crystal  space group  case  method  calculated electronic band gap [eV]  experiment
orthorhombic Sr2CaBi2  Cmc21, No. 36  +2% biaxial strain in the (001) plane  HSE06  0.43  -
orthorhombic In4GaAs3Sb2  Imm2, No. 44  -  HSE06  0.00  -
orthorhombic Pt3Ag5  Cmmm, No. 65  +6.75% shear strain between [100] and [010]  r2SCAN+SOC  0.00  -
tetragonal PbVO3  P4/mmm, No. 123  -  HSE06  0.00  -
cubic Mo2RuNiSi2  F-43m, No. 216  -  SOGGA11  0.00  -
trigonal In2AlN2P  P3m1, No. 156  -  LAK  0.00  -
rhombohedral Nb2Os3Sn2  R3m, No. 160  -  WC  0.00  -
orthorhombic CdTiO3 (cadmium titanium oxide)  Pmc21, No. 26  -  r²SCAN  2.74  CdTiO3 (phase not stated): band gap = 2.8 eV
trigonal W2SnSe4Te2  P3m1, No. 156  -  LDA  0.00  -
CsNaBi2Ti4O12  Amm2  -  HSE06  4.21  -
CBrN  Pmmn  -1.6% biaxial strain in the (010) plane  HSE06+D3  6.49  -
tetragonal BaCo2Ga2  I4/mmm, No. 139  -  r²SCAN  0.00  -